crystal & space group & case & method & remark & result \\
\hline
Sn–Hg pair (neutral atoms, isolated) & - & lowest electronic state found, relative to the separate atoms & scalar-relativistic r2SCAN & not checked against measurements & interaction energy (0.9 Å apart) 526.6 eV; interaction energy (1 Å apart) 336.3 eV; interaction energy (1.1 Å apart) 219.3 eV; interaction energy (1.2 Å apart) 143.7 eV; interaction energy (1.3 Å apart) 93.39 eV; interaction energy (1.4 Å apart) 60.48 eV \\
gaseous GeMe2I & - & name: iododimethylgermanium & ωB97M-V without VV10//ωB97X-D3(BJ) & not checked against measurements & mean static electronic polarizability 14.6 Å³ \\
S on the Si site at the (114)[1-10] symmetric tilt grain boundary in C11b WSi2 & - & one solute atom per 0.82 nm² & RPBE & not checked against measurements & Rice-Wang change in the work of separation per solute atom (negative if embrittling) (solute left where the cleavage finds it) -1.26 eV \\
ferroelectric LiNbO3 & R3c & interstitial C & DD-RSH-CAM & this charge state isn't settled & distance from the C atom to its nearest neighbour, O (charge +4) 1.26 Å; distance from the C atom to its nearest neighbour, O (charge +3) 1.27 Å; distance from the C atom to its nearest neighbour, O (charge 0) 1.39 Å \\
gas-phase dissociative electron attachment e⁻ + BMe(OMe)2 → BMe(OMe) + OCH3⁻ & - & - & ωB97M-V//ωB97X-D3(BJ) & not checked against measurements & thermochemical threshold energy at 0 K 4.29 eV \\
interstitial H in amorphous InGaZnO4 & - & charge -1, with H bonded to Zn at 1.62 Å, Zn at 1.71 Å, and 2.53 Å from the nearest O & r²SCAN & a learned potential made the glass; this method's wavenumbers just missed their lab check & highest harmonic wavenumber of H 1571 cm-1; Bader charge of H -0.42 e \\
gaseous BHMe2 & - & name: dimethylborane & ωB97M-V//ωB97X-D3(BJ) & - & change in the cation's energy on relaxing from the neutral's geometry -0.96 eV \\
RhSi & P21/c & r2SCAN structure, axes a < b < c & r2SCAN + Boltzmann transport with a constant relaxation time & this method missed its lab check on Hall coefficients for a constant mean free path & ordinary weak-field Hall coefficient at 295 K (negative if electron-like) (averaged over directions) 18.2 ×10⁻¹⁰ m³/C \\